DFT results

* Mg3CdS4 (Pmn21), temperature: 900, bands: hse06, carriers: holes, doping: 19: AMSET without the carriers' screening of phonons (r²SCAN's bands fitted to HSE06's, with spin-orbit coupling) hole mobility at 900 K (AMSET) 1 cm² V⁻¹ s⁻¹, μ_h (AMSET, 900 K, second-best axis) 1 cm² V⁻¹ s⁻¹, relative contribution of polar optical phonons to hole scattering in the pure crystal at 900 K 91 %, polar optical phonon scattering rate of holes in the pure crystal at 900 K 767.9 per ps, hole drift mobility μ computed using AMSET at a carrier density of 10¹⁹ cm⁻³ and 900 K 1 cm² V⁻¹ s⁻¹, hole conductivity σ_p from AMSET (10¹⁹ holes/cm³, 900 K) 1 S/cm
* orthorhombic BaCu2Se2: AMSET without the carriers' screening of phonons (r²SCAN's bands fitted to HSE06's, with spin-orbit coupling) hole mobility at 900 K (AMSET) 7 cm² V⁻¹ s⁻¹, maximum p-type power factor at 900 K from AMSET 5.7 μW/(cm K²), AMSET-predicted Seebeck coefficient α at n_h = 10¹⁹ cm⁻³ and T = 900 K 403 μV K⁻¹, p-type zT_max at 900 K for an assumed κ_lat 0.35, μ_h (AMSET, 900 K, second-best axis) 5 cm² V⁻¹ s⁻¹, polar optical phonon scattering rate of holes in the pure crystal at 900 K 298.8 per ps